{"compound": "tetragonal ordered HfSn0.5Si0.25Ge0.25O4", "space_group": "P-4m2", "method": "DFT (r2SCAN)", "remark": "doubtful: it includes the strain energy of another functional's geometry", "formation energy [eV/atom]": -2.82}
{"compound": "SiGe", "space_group": "P-3m1", "method": "DFT (r2SCAN)", "lowest optical phonon at the zone centre (negative if imaginary) [cm⁻¹]": 83.78}
{"compound": "ZnSnO2", "space_group": "I4mm", "method": "DFT-LDA", "remark": "without LO-TO splitting", "highest zone-center phonon frequency [cm-1]": 541}
{"compound": "InTe", "system": "free-standing 2D crystal, biaxial in-plane strain ε = -1%", "method": "PW91", "ionization energy [eV]": 5.51}